bare Pd(111), surface Pd atom (bonded to H and 9 Pd; level with the adsorbate-free surface's top heavy atom; one of 6 alike) beside reacted trisilylamine (split into H6NSi3 (on Pd) and 3 × H (on Pd)), coverage 0.95 per nm² by RPBE ΔSCF on r²SCAN+rVV10 geometries (remark: its lab check passed, but had no case like this; other products may be lower) → Pd 3d5/2 BE (vs. E$_{F}$, one-point calibration to experiment) 335.05 eV, Pd 3d5/2 chemical shift referenced to the substrate's own Pd 3d5/2 line -0.04 eV